Simulation summary

* Mn4Co3 (space group R-3): PBEsol+DMFT at 600 K with a fixed double counting magnetic-ion PDOS normalized to the total DOS at the poorer DMFT gap edge (0 when the gap is absent or determined by a wide band) 0.00 %
* ordered Ga1.5Al0.5O3 (space group R-3): r²SCAN magnetic moment per atom 0.00 μB per atom